Calculated properties

Formula & Symmetry & Method & Remark & ΔE$_{mix}$ vs. R3m In$_2$Ga$_2$P$_3$Sb and R3m Al$_2$Ga$_2$P$_3$Sb [meV/atom] \\
\hline
AlIn3Ga4P6Sb2 & Pm & r²SCAN-L & doubtful: it includes the strain energy of another functional's geometry & 1.945 \\